r²SCAN+rVV10 predicts that trigonal strontium magnesium cadmium phosphide (SrMgCdP2) in P3m1, #156 has a magnetic moment per atom of 0.00 Bohr magnetons per atom. r2SCAN predicts that YGe in Pnma has a magnetic moment per atom of 0.00 Bohr magnetons per atom.